DFT results

Formula  Case  Method  Remark  Result
an O vacancy near the interface of amorphous HfO2 on amorphous In3GaZn2O8  0.4 Å into the amorphous HfO2 from interface 1, at a site bonded to 2 Hf + 1 In + 1 Zn  HISS  one site in one model; includes a wider rearrangement of the stack; not converged with the cell's size; a lower structure may be missing; the same calculation in HSE06 missed its lab check  +2/0 CTL referenced to the VBM of amorphous In3GaZn2O8 2.63 eV
V_O + S near the interface of a-Al2O3 on a-In3GaZn2O8  0.4 Å from interface 1 on the amorphous Al2O3 side  DFT (r2SCAN)  one site in one model; a metastable level in HSE06; the same calculation in HSE06 missed its lab check  +2/+1 CTL referenced to the VBM of amorphous In3GaZn2O8 1.09 eV; +1/0 CTL referenced to the VBM of amorphous In3GaZn2O8 0.62 eV